Calculated properties

Calculations on polar orthorhombic (Pca21) Hf0.75Zr0.25O2 with Sc on 12.5% of the cation sites and compensating vacancies on 3.12% of the O sites (fully relaxed, one Hf21Zr7Sc4O62 special quasirandom structure (SQS), single-domain, x_1 along the long axis and x_3 along P, with P referenced to fluorite) with r2SCAN+rVV10 (remark: not checked against measurements) yield an e31 piezoelectric coefficient of 0.37 C/m2, an e32 piezoelectric coefficient of -1.37 C/m2, an e15 piezoelectric coefficient of 0.11 C/m2 and an e24 piezoelectric coefficient of 0.76 C/m2. With r2SCAN+rVV10, we obtain for polar orthorhombic (Pca21) Hf0.5Zr0.5O2 with Y on 6.25% of the cation sites and P on 6.25% of the cation sites (fully relaxed, one Hf14Zr14Y2P2O64 special quasirandom structure (SQS), single-domain, x_1 along the long axis and x_3 along P, with P referenced to fluorite) (remark: not checked against measurements) an e31 piezoelectric coefficient of -1.23 C/m2, an e32 piezoelectric coefficient of -1.51 C/m2, an e15 piezoelectric coefficient of 0.00 C/m2 and an e24 piezoelectric coefficient of 0.72 C/m2.